Computed values

When the (100) surface of SrZn3 [Pmmn] (4.3 Å film) is calculated with HISS (remark: doubtful), the DOS within ~0.2 eV of E_F is 0.529 states/eV per atom.

When Sn4PSe3(100) surface [No. 139] (11.6 Å thick film) is calculated with HSE06 hybrid DFT, the DOS within ~0.2 eV of E_F is 0.298 states/eV per atom.

When the (100) surface of Ti4Mo [I4/m] (7.2 Å film) is calculated with r2SCAN meta-GGA, the DOS within ~0.2 eV of E_F is 1.371 states/eV per atom.

We ran DFT (PBEsol) on a (100)-oriented film of Ba-Pt-Au-Bi compound BaPtAuBi2 (around 10 Å in thickness, indices relative to the ordered structure's axes, outermost Bi exchanged for Sb) and found that its DOS within ~0.2 eV of E_F is 0.412 states/eV per atom.

When the (010) surface of Ti-Ru-Ni-Al compound Ti3Ru3Ni2Al2 [No. 38] (6.2 Å thick film) is calculated with r2SCAN meta-GGA, the DOS within ~0.2 eV of E_F is 0.720 states/eV per atom.

We ran TM on a (10-10)-oriented film of Yb-Zn-Pb compound YbZnPb (with a thickness of about 8 Å) and found that its DOS within ~0.2 eV of E_F is 0.585 states/eV per atom.

We ran DFT (PBEsol) on the (10-10) surface of InAl2C (indium aluminum carbide) [No. 194] (8.1 Å thick film) and found that its DOS within ~0.2 eV of E_F is 0.143 states/eV per atom.

When the (110) surface of HfNb2CN2 [I4mm] (8.9 Å film) is calculated with DFT (PBEsol), the DOS within ~0.2 eV of E_F is 0.415 states/eV per atom.

When the (11-20) surface of Nb-W-Mo compound Nb2W3Mo4 [No. 164] (4.5 Å thick film) is calculated with r2SCAN meta-GGA, the DOS within ~0.2 eV of E_F is 0.868 states/eV per atom.

We ran r2SCAN meta-GGA on the (010) surface of Zr2VCN2 [Imm2] (4.5 Å film) and found that its DOS within ~0.2 eV of E_F is 0.549 states/eV per atom.

When the (11-20) surface of HfNbWC3 (hafnium niobium tungsten carbide) [No. 156] (7.9 Å thick film) is calculated with HSE06 hybrid DFT, the DOS within ~0.2 eV of E_F is 0.211 states/eV per atom.

When the Hf-Mn-Pd compound Hf3Mn2Pd [No. 123] is calculated with DFT (PBEsol), the DOS within ~0.2 eV of E_F is 0.543 states/eV per atom, the polycrystalline shear modulus in the Voigt-Reuss-Hill approximation is 66.02 GPa, the E_Hill is 176.0 GPa, the single-crystal elastic constant C11 is 314.3 GPa, the single-crystal elastic constant C12 is 100.2 GPa and the single-crystal elastic constant C13 is 115.5 GPa.

We ran DFT (PBEsol) on the (100) surface of Ca-Ag-Zn compound Ca3Ag2Zn [No. 65] (7.7 Å thick film) and found that its DOS within ~0.2 eV of E_F is 0.899 states/eV per atom.

When a (100)-oriented film of La-Ti-Ga compound LaTi2Ga4 (around 14 Å in thickness, indices relative to the ordered structure's axes, outermost Ga exchanged for Zn) is calculated with HSE06 hybrid DFT, the DOS within ~0.2 eV of E_F is 0.804 states/eV per atom.

When the Hf-Ir compound HfIr8 [No. 139] is calculated with r2SCAN+SOC, the DOS within ~0.2 eV of E_F is 1.053 states/eV per atom.

We ran r2SCAN meta-GGA on V(001) surface [No. 223] (11.2 Å thick film) and found that its DOS within ~0.2 eV of E_F is 1.355 states/eV per atom.